K4NdAc3S8 (R-3m, rhombohedral) was studied in r2SCAN+rVV10, where its electron effective mass in the ab plane equals 0.64 m_e and its electron m* (∥ c) equals 0.79 m_e.
Within r2SCAN+U+rVV10, CrBrCl2 (C2/m, monoclinic) is found to have an electron m* at 8° relative to [101] of 1.3 m_e, an effective electron mass in the b direction of 4.7 m_e and an electron m* at 9° relative to [10−1] of 8.7 m_e.
LiBiCu2O4 (P4/nmm, tetragonal) was studied in r²SCAN, where its electron effective mass in the ab plane equals 2.1 m_e and its electron m* (∥ c) equals 2.2 m_e.
Within r²SCAN, RbNa2GeF8 (P2/m, monoclinic) is found to have an electron m* at 4° relative to [101] of 6.2 m_e and an electron m* at 3° relative to [10−1] of 45 m_e.
Within r2SCAN+rVV10, HfI4 (C2/c, monoclinic) is found to have a conduction-band effective mass along the [10−1] axis of 1.3 m_e, an electron m* at 7° relative to [101] of 2.2 m_e and an effective electron mass in the b direction of 3.5 m_e.
Sr2BiGaSe5 (Cmc21) was studied in r2SCAN+rVV10, where its electron effective mass along a equals 0.14 m_e, its electron m* (∥ c) equals 0.31 m_e and its effective electron mass in the b direction equals 0.57 m_e.
K4ScNp3S8 (R-3m, rhombohedral) was studied in r2SCAN+rVV10, where its electron effective mass in the ab plane equals 0.45 m_e and its electron m* (∥ c) equals 0.98 m_e.
BaSbSe2F (P-1, triclinic) was studied in r2SCAN+rVV10, where its effective electron mass in the b direction equals 0.21 m_e, its electron effective mass along a equals 1.0 m_e and its electron effective mass perpendicular to the ab plane equals 37 m_e.
Na2TlGaF6 (R3, rhombohedral) was studied in r²SCAN, where its electron effective mass in the ab plane equals 0.88 m_e and its electron m* (∥ c) equals 0.76 m_e.
Within r2SCAN+rVV10, K3MoO(SH)S3 (Pmn2_1, orthorhombic) is found to have an effective electron mass in the b direction of 1.7 m_e, an electron m* (∥ c) of 3.3 m_e and an electron effective mass along a of 5.3 m_e.
YBiSe3 (R3m, rhombohedral) was studied in r2SCAN+rVV10, where its electron effective mass in the ab plane equals 0.31 m_e and its electron m* (∥ c) equals 1.1 m_e.
Within r2SCAN+rVV10, Cs2NbSe2S (C2/m) is found to have an electron m* at 15° relative to [101] of 1.0 m_e, an effective electron mass in the b direction of 2.4 m_e and an electron m* at 7° relative to [10−1] of 3.0 m_e.
Within r²SCAN, CaSiN2 (Pna2_1, orthorhombic) is found to have an electron effective mass along a of 1.4 m_e, an electron m* (∥ c) of 2.6 m_e and an effective electron mass in the b direction of 6.2 m_e.
PbGeI4 (C2/m) was studied in r2SCAN+rVV10, where its effective electron mass in the b direction equals 0.25 m_e, its electron m* (∥ c) equals 0.31 m_e and its electron effective mass perpendicular to the bc plane equals 2.6 m_e.
Within r²SCAN, Li3Mg2RuO6 (C2/m, monoclinic) is found to have an electron mass 3° off the a-axis of 2.2 m_e, an effective electron mass in the b direction of 17 m_e and an electron effective mass me* at 3° from the (001) normal of 24 m_e.
Within r²SCAN, MgMo2O7 (P21) is found to have an electron effective mass me* at 17° from the (001) normal of 4.9 m_e, an effective electron mass in the b direction of 11 m_e and an electron mass 17° off the a-axis of 26 m_e.
K2Tl2SnCl6 (C2/m) was studied in r2SCAN+rVV10, where its electron effective mass me* at 11° from the (001) normal equals 0.45 m_e, its effective electron mass in the b direction equals 0.50 m_e and its electron mass 11° off the a-axis equals 2.2 m_e.
Within r²SCAN, Al3BC3 (P6_3/mmc, hexagonal) is found to have an electron effective mass in the ab plane of 0.67 m_e and an electron m* (∥ c) of 0.74 m_e.
Ac(CN2)F (Cmcm, orthorhombic) was studied in r²SCAN, where its electron m* (∥ c) equals 0.70 m_e, its electron effective mass along a equals 0.85 m_e and its effective electron mass in the b direction equals 1.0 m_e.
Within r2SCAN+rVV10, C22H28N2NiO10 (P-1, triclinic) is found to have an electron effective mass me* at 6° from c of 2.2 m_e, an electron effective mass at 19° from the normal to the ac plane of 7.4 m_e and an electron mass 24° off the a-axis of 28 m_e.
GeOSe (P2_1/c, monoclinic) was studied in r2SCAN+rVV10, where its electron effective mass me* at 2° from c equals 0.18 m_e, its effective electron mass at 2° to the a* axis equals 0.41 m_e and its effective electron mass in the b direction equals 1.7 m_e.
Within r²SCAN, CuH4P2O6 (P2_1/c, monoclinic) is found to have an electron m* (∥ c) of 14 m_e.
BaPtCl6 (R-3m, rhombohedral) was studied in r2SCAN+rVV10, where its electron effective mass in the ab plane equals 0.89 m_e and its electron m* (∥ c) equals 0.50 m_e.
CoMoF6 (R-3, rhombohedral) was studied in r2SCAN+U, where its electron effective mass in the ab plane equals 11 m_e and its electron m* (∥ c) equals 5.2 m_e.